Compound & Space group & System & Method & Volume [Å³ per atom] \\
\hline
o-MAX TiMo$_2$AlC$_2$ & - & - & vdW-DF3-opt1 & 12.0 \\
Ti3MoRu2 & P4/mmm & - & TM & 14.8 \\
Mg$_3$GeN & Pm$\bar{3}$m & - & r2SCAN+SOC & 15.2 \\
Na2AgTlBr3Cl3 & P1 & - & PBEsol & 26.8 \\
ordered Sc$_{0.75}$Ga$_{0.25}$N & I4/mmm & at 2.5 GPa & PET-OMat-S+D3(BJ) (machine-learned potential) & 10.8 \\
Zn5CdS4Te2 & Cm & - & r2SCAN & 23.2 \\
Hf$_2$TiTaN & P4/mmm & - & HSE06 & 16.5 \\
ordered RbCuS$_{0.5}$Se$_{0.5}$ & Amm2 & - & PBEsol & 30.7 \\